rhombohedral SnSiO₃ (space group R-3)
functional: evGW0@r2SCAN
computed band gap: 3.6 eV